Calculated properties

Crystal  Space group  Case  Functional  Remark  Result
gaseous Mo(SiH3)F5  -  name: pentafluoro(silyl)molybdenum  binary-encounter-Bethe (BEB) theory on G0W0 levels//ωB97X-D3(BJ)  not checked against measurements  σ_max (total electron-impact ionization) 14.2 Å²; electron impact energy at maximum σ_ion 99 eV
α-cristobalite SiO2(101) surface with 4.9 single silanol groups per nm²  -  band of the symmetric Mo-Cl stretch of Cl bonded to Mo (one mode per cell) at the reacting site before the step O-MoCl4* + AlEt3 → O-MoEtCl3* + AlEt2Cl (earlier: MoCl5 binds at O-H and loses Cl as HCl), slab model with a cell area of 1.6 nm²  PBEsol  -  mean length of the bonds involved in the stretch 2.244 Å
sigma-5 (310)[001] symmetric tilt grain boundary in fcc Al with H impurity  -  solute coverage of one atom per 1.01 nm²  PBEsol  the same calculation in r2SCAN missed its lab check  E_seg at the most stable segregation site, relative to an interstitial site in bulk Al (negative if bound) -0.27 eV
reaction Ru(CH2CHCH2)2(cod)* → Ru(CH2CHCH2)(cod)* + CH2CHCH2* on Ru(0001) precovered with 7.5 O per nm²  -  1.59 nm² cell, cod: 1,5-cyclooctadiene  RPBE//rev-vdW-DF2  the saddle is mainly another motion than the bond's breaking; the clean surface's value is doubtful  ΔE_a,app (covered − clean), with gas-phase reference states 0.37 eV
clean α-Al2O3(0001) slab  -  Cl atom (bonded to Al of the surface) of intact adsorbed SnCl4, adsorbate coverage of 0.73 per nm²  r2SCAN ΔSCF on r2SCAN+rVV10 geometries  not checked against measurements; partly dissociated, with a bond stretched by over 18%; at best metastable, as a reacted form is lower  Cl 2p3/2 binding energy shift relative to Cl bonded to Sn in gas-phase SnCl4 -2.47 eV; Cl 2p3/2 BE shift, initial-state part (reference: Cl bonded to Sn in gas-phase SnCl4) -1.53 eV; electronic relaxation part of the chlorine 2p3/2 XPS shift, referenced to Cl attached to Sn in SnCl4 vapour -0.94 eV
o-hafnia  Pca2_1  Y_{Hf}–Ti_{Hf} complex, charge 0, spin 1/2, about C1 symmetry, nucleus: Hf with 7 O at 2.04 to 2.22 Å, 3.19 Å from the atom with the most spin  HSE06  a lower, rearranged state exists; the electron may be partly the host's own  local spin population from Voronoi analysis -0.005 electrons; d-orbital spin population in the atom's PAW sphere -0.004 electrons
SrZrO3 (perovskite, 8 f.u.) with 1 In-for-Zr and 1 Ta-for-Zr substitutions  -  most stable configuration found, fully relaxed (zero stress), space group P-1, a ≤ b ≤ c in pseudocubic setting, single domain, clamped, 0 K  LDA  not checked against measurements  secant permittivity along a between ±1 MV/cm 35.2; field-induced polarization along a at 1 MV/cm 3.03 μC/cm2; ESD at 1 MV/cm along a 1.51 J/cm³
CaO (quicklime)  Fm-3m  -  r2SCAN  -  unit-cell edge length a 4.792 Å
interstitial H in amorphous In-Si-Zn oxide (In:Si:Zn = 3:1:2)  -  charge +1, as a hydroxyl whose O is bonded to In at 2.13 Å, In at 2.16 Å, In at 2.36 Å, with the next O 2.4 Å from H  r2SCAN  a learned potential made the glass; this method's wavenumbers just missed their lab check  ν_O-H (harmonic) 3704 cm^-1; bond length d(O-H) 0.969 Å; Bader atomic charge of H 0.58 e
interstitial O in a-InGaZnO4 at a reduced density of 5.53 g/cm³  -  where, in charge state 0, a peroxide bond joins an O lying 1.96 Å from Zn and 2.13 Å from In to an O lying 2.18, 2.24 and 2.33 Å from three In atoms  HSE06  a learned potential made the glass; not checked against measurements, and a related check on crystals missed; a single hole may be bound too weakly; one site in one model; includes a lasting rearrangement of the glass  effective Hubbard correlation energy U of the defect -0.89 eV
4H-SiC  P63mc  vanadium (V, which isn't a vacancy) on Si's site next to a vacancy of C, 4H polytype, charge -2, spin 1/2, on the hexagonal site of C and the quasi-cubic site of Si, about Cs symmetry, nucleus: C with 4 Si at 1.88 to 1.91 Å, 2.85 Å from the atom with the most spin  DD-PBE0 on HSE06 geometries  -  A_iso(¹³C) -9.91 MHz; ¹³C anisotropic hyperfine parameter b (A∥ = a + 2b) -0.61 MHz; local spin population from Voronoi analysis -0.010 electrons
AlN (aluminum nitride)  -  Sb_{N} center, N↑ − N↓ equivalent to 2 μB at q = +2 and 1 μB at q = +1  HSE06  the spin is unsure; such barriers missed their lab check, and real ones can be far lower  Marcus barrier for valence-band hole capture by the +1 charge state 0.21 eV
wurtzite GaN  P63mc  Li on Ga's site next to O on N's site, charge 0, spin 1/2, about Cs symmetry, nucleus: Ga with 4 N at 1.94 to 1.95 Å, 4.38 Å from the atom with the most spin, mean of 2 alike  DD-PBE0 on HSE06 geometries  -  ⁶⁹Ga quadrupole coupling constant 1.63 MHz; local spin population from Voronoi analysis 0.001 electrons
TiB2 (titanium diboride)  P6/mmm  Os_{i} diffusion  PBEsol on r2SCAN geometries  not checked against measurements  E_m in the (001) plane 1.05 eV; 3D migration barrier 2.12 eV; energy of the true interstitial relative to the lowest-energy configuration, in which it occupies a host site 0.69 eV; E_m for the direct interstitial mechanism, solute never residing on a host site 0.37 eV
amorphous In2O3  -  In atom (with a share of the trapped electrons; neighbours O at 2.14, 2.17 and 2.18 Å; H at 2.08 Å; nearest metal In at 2.85 Å; 1.69 Å from the defect) at an O vacancy holding one H (charge -1; as H on metal; the missing O was bonded to 3 In; nearest metals In at 1.7 Å, In at 1.9 Å, In at 2.2 Å, In at 3.3 Å and In at 3.7 Å)  HSE06 on r2SCAN geometries  such values missed their lab check, which had only other elements; a learned potential made the glass; the structure isn't a minimum in HSE06; it may ionize in a larger cell; metals trap two of the electrons, and in HSE06 such forms are almost never as stable as charge +1  ¹¹⁵In NQCC (C_Q) -264 MHz; quadrupole asymmetry parameter η 0.17
initially bare m-WO3(001) at an oxygen replacement density of 0.9 nm⁻², with 2 Br taking the place of each O  -  in-plane supercell area: 1.08 nm2  HSE06//r2SCAN+rVV10  -  valence band maximum of the slab's upper half relative to vacuum -7.83 eV; LUMO level of the upper half of the slab relative to vacuum -6.55 eV
bare Ir(111) following oxygen adsorption, 15.7 × 10¹⁴ cm⁻² O added  -  in-plane supercell area: 0.76 nm2  r2SCAN+rVV10  a rebuilt layer, which a real surface needn't reach  number of broken back bonds per cell 13
TiSi2 (titanium disilicide)  Fddd  random substitution of silicon by chlorine, c = 2.9/100 per lattice site, or 4% relative to Si sites only, static ions, directional average  LDA + Kubo-Greenwood on PBEsol geometries  the extrapolation to zero broadening is over 20% unsure  electrical resistivity in the T → 0 limit 41.7 micro-ohm cm; residual resistivity per unit defect concentration 15 μΩ cm per % of sites
hydroxylated anatase TiO2 (001) facet with 4.7 singly coordinated OH groups per nm²  -  O atom (bonded to H and O; donating an H bond to O) of intact adsorbed H2O2, adsorbate coverage of 0.78 per nm²  HSE06 ΔSCF on r2SCAN+rVV10 geometries  the real surface's full reconstruction is left out; less sure, as electrons probably drifted into a level that the hole pulls down  O 1s core ionization energy (relative to the vacuum level of the surface with no adsorbate, calibrated using one experimental peak) 539.58 eV; O 1s core-level shift with respect to the substrate line 3.82 eV
Si₂Ge-back-bonded Ge dangling bond near the interface of SiO2 with strain-free Si0.25Ge0.75(001)  -  0.9 Å into the Si0.25Ge0.75 from interface 1, total charge 0, reaction: Ge• + HF → Ge-F + H  LC-ωPBE  one path at one site in one model; the released atom ends up bonded, not free; an end point may not be fully relaxed; the products have a lower arrangement; not checked against measurements  E_FS − E(DB⁰) − E(HF, gas) 0.36 eV
Rh(211) precovered with 4.5 Si/nm² and bearing adsorbed Rh(C2H4)2(acac)  -  1.78 nm² cell, acac: acetylacetonate  rev-vdW-DF2  this method missed its lab check on clean surfaces  chemisorption or physisorption energy (negative if bound) -2.92 eV
diamond (carbon)  -  Se_{C} center, charge +1, spin 1/2, about Cs symmetry, nucleus: C with 4 C at 1.54 to 1.57 Å, 2.93 Å from the atom with the most spin  r2SCAN on HSE06 geometries  -  local spin population from Voronoi analysis 0.013 electrons
reactant complex of the gas-phase abstraction Cu(iPr-amd) + Cl → Cu(CH3CH(CH3)NC(CH2)NCH(CH3)CH3) + HCl  -  doublet; iPr-amd: N,N'-diisopropylacetamidinate  PBE0-D3(BJ)//ωB97X-D3(BJ)  not checked against measurements  enthalpy relative to the separated reactants at 298 K -341.8 kJ mol⁻¹
amorphous hydrogenated silicon with 10 at.% hydrogen content (simulated as H12Si108)  -  reaction Si-Si + H2S → Si-SH + H-Si of one molecule with one Si-Si bond, at one 2.45 Å bond picked for a low product, with the attacked Si bonded to 1 H and 3 Si, and the leaving Si to 4 Si at angles of 109°, 119° and 122° to the bond, in the product  r2SCAN+rVV10  a learned potential made the glass  d(Si_attacked–Si_leaving) 3.95 Å; Si–S_mol distance at the attacked Si 2.17 Å; S–H distance (S from the molecule, H the transferred atom) 4.72 Å; Si(leaving)–H(transferred) distance 1.49 Å
amorphous multicomponent oxide with In, Ga and Zn cations in a mole ratio of 3:1:1  -  O atom (bonded to 3 In and 1 Zn; 2.84 Å from the defect) at an O vacancy (charge 0; the missing O was bonded to 2 In and 2 Zn; nearest metals Zn at 1.6 Å, Zn at 1.8 Å, In at 1.8 Å, In at 2.5 Å and Zn at 3.7 Å)  r2SCAN  not checked against measurements; a learned potential made the glass; with the core hole its sign may differ  initial-state O 1s binding energy relative to the average for oxygen in the defect-free film -0.03 eV; initial-state ΔBE(O 1s) vs. the same atom without the defect 0.02 eV
HfZrO4 (HZO)  Pc  Sc_{Hf}–C_{O} complex, polar orthorhombic phase, Hf and Zr in alternate (001) planes, charge -1, on the O site with 2 Hf at 2.04 to 2.13 Å and 1 Zr at 2.17 Å, atom: C with 1 O at 1.53 Å, 2 Zr at 2.17 to 2.55 Å, 1 Hf at 2.19 Å and 1 Sc at 2.20 Å, part of the defect  PBEsol ΔSCF on r2SCAN geometries  such values missed their lab check  C 1s core-level binding energy shift relative to substitutional C on the O site in charge state -2 2.31 eV
gas-phase oxidative addition of SiHCl3 to PtCl2(CO) to form PtH(SiCl3)Cl2(CO)  -  -  ωB97X-D3(BJ)  -  entropy of activation at 298 K and 1 bar (singlet pathway, from separated reactants) -182.9 J/(mol K); zero-point energy of the singlet transition state relative to the separated reactants 3.2 kJ mol⁻¹
amorphous In-Zn mixed oxide with a molar In-to-Zn ratio of 1:5  -  Zn atom (bonded to 4 O at 1.91 to 2.04 Å) (the lower in coupling of 2 such), melt-quench model no. 4, without defects  LAK on r2SCAN geometries  such values missed their lab check; a learned potential made the glass  ⁶⁷Zn quadrupole coupling constant (C_Q) 16.3 MHz
zinc-blende GaAs  F-43m  Si on Ga's site next to interstitial H, charge +1, spin 1/2, about C3v symmetry, nucleus: As with 4 Ga at 2.44 to 2.45 Å, 8.5 Å from the atom with the most spin, mean of 3 alike  HSE06  this charge is never the stable one; the isotropic part lacks core polarization; in a test radical the isotropic part was over 25% off the all-electron value  ⁷⁵As A-tensor principal value closest to zero 12.3 MHz; ⁷⁵As A-tensor principal value (second largest in magnitude) 12.5 MHz; principal HFCC A(⁷⁵As), greatest in magnitude 19.2 MHz
vanadium on Mo's site beside O on Se's site in free-standing monolayer 2H-MoSe2  -  -  dielectric-dependent range-separated hybrid r2SCAN  a charge is only barely stable  stable charge state at midgap Fermi level -1 e; highest accessible stable charge state q 1 e; lower end of the range of stable charges -1 e
a-ZrSiO4  -  one triplet O2 molecule, at one cell's bottleneck, in a ring of 1 Zr, 5 Si and 6 O atoms, centred 1.55 Å from the nearest atom of the undisturbed glass, closest contact O to Zr 2.33 Å, at the transition state  r2SCAN+rVV10  a learned potential made the glass; the search can miss sites where the gas takes an electron or reacts; a lower path may be missing  net AIM charge on the molecule -0.14 e; retained fraction of the free molecule's spin moment, m/m_free 0.92; internuclear distance of the molecule's bond 1.242 Å; max. atomic displ. (host atoms) 0.87 Å; strain energy stored in the glass 0.97 eV
cubic yttria  -  O_{i}–Zr_{Y} complex, most stable configuration of each charge state  r2SCAN  not checked against measurements  transition level (+/-) above E_v 0.98 eV; pressure coefficient of ε(+1/-1) − E_V 1 meV/GPa; ∂(E_CBM − ε(+1/-1))/∂P 27 meV/GPa